Computed values

Within PBE+D3(BJ), Al$_{3}$InAs$_{3}$Sb (space group Ima2) (fixed GaAl$_{3}$As$_{3}$Sb cell) is found to have a mean electron mass of 0.15 electron masses.
Within HSE06, cubic trilithium bismuthide is found to have a theoretical smallest direct gap of 1.715 eV.
ordered AlAs$_{0.4}$Sb$_{0.6}$ (space group I-4m2) ((001) in-plane biaxial strain of +1.5%, no out-of-plane cell relaxation) was studied in SevenNet-l3i5 (machine-learned potential), where its lowest optical phonon at the zone centre (negative if imaginary) equals 48.70 cm⁻¹.
Al$_{6}$ZnPd (space group Pmmm) (uniaxial [100] strain of -3%) was studied in PBEsol, where its lattice constant a equals 2.775 Å, its lattice constant b equals 5.657 Å, its lattice constant c equals 7.775 Å, its density equals 4.540 g/cm³, its mean distance to the nearest neighbour equals 2.702 Å and its shortest distance from Pd to its first shell of neighbours equals 2.674 Å.
ordered InP$_{0.25}$As$_{0.75}$ (space group Pmm2) was studied in LDA, where its lowest optical phonon at the zone centre (negative if imaginary) equals 48.63 cm⁻¹.
HfSiO$_{4}$ (hafnium(IV) silicate) (space group Cmmm) was studied in PBE, where its static permittivity equals 24.9. In experiments on HfSiO4 (amorphous), the static permittivity is 11.
Within MACE-MPA-0 (machine-learned potential), InCu$_{2}$Ag (space group P3m1) is found to have a shear modulus (Hill average) of 14.58 GPa, a Young's modulus (Hill average) of 41.10 GPa, an elastic constant C11 of 90.41 GPa, an elastic constant C12 of 70.21 GPa, an elastic constant C13 of 62.70 GPa and an elastic constant C33 of 113.4 GPa.
Within PBEsol, TiSiO4 (space group Cmmm) is found to have a mean electron mass of 0.81 electron masses.
Within PBEsol, AgLiClBr (space group P4/mmm) (-1.2% biaxial strain parallel to (100)) is found to have an energy relative to the unstrained cell of 1.190 meV/atom and a mean in-plane stress, positive in tension of -0.721 GPa.
HfSi3C4 (space group P3m1) (at 5 GPa) was studied in r²SCAN, where its theoretical band gap equals 1.12 eV.
Within PET-OMat-S (machine-learned potential), CsCl-type CdSc is found to have a volume of 22.3 Å³ per atom.
Within PBEsol+SOC, Cr$_{3}$Ge (space group Pm-3m) is found to have a density of states within about 0.2 eV of the Fermi level of 1.413 states/eV per atom and a mean Fermi velocity of 2.320 10⁵ m/s.
ordered Sc$_{0.8}$In$_{0.2}$N (space group R-3m) ((0001) in-plane biaxial strain of +1.5%, no out-of-plane cell relaxation) was studied in PBEsol, where its mean distance to the nearest neighbour equals 2.267 Å, its shortest distance from N to its first shell of neighbours equals 2.245 Å and its longest distance from N to its first shell of neighbours equals 2.324 Å.
Within r²SCAN, ZrN (zirconium(III) nitride) (space group P6$_{3}$/mmc) (uniaxial [0001] strain of -0.5%) is found to have a mean transverse strain of 0.089 %.
Within r²SCAN, CoFeMn$_{2}$ (space group Immm) is found to have a density of states within about 0.2 eV of the Fermi level of 0.756 states/eV per atom, a mean Fermi velocity of 3.317 10⁵ m/s, a spin polarisation near the Fermi level of -34.12 % and a largest spin moment on one atom of 3.192 μB.
Within PBE, Ru$_{2}$NbSr$_{3}$O$_{9}$ (space group Cmmm) (-1% biaxial strain parallel to (001)) is found to have a lattice constant a of 5.592 Å, a lattice constant b of 16.80 Å, a lattice constant c of 4.027 Å, a density of 6.163 g/cm³, a mean distance to the nearest neighbour of 2.127 Å and a shortest distance from O to its first shell of neighbours of 1.956 Å.